Computed values

Crystal  Symmetry  Case  Functional  Total magnetic moment per atom [μ_B/atom]
FeMnO$_3$  P2$_1$/m  at 12 GPa  PBEsol  1.4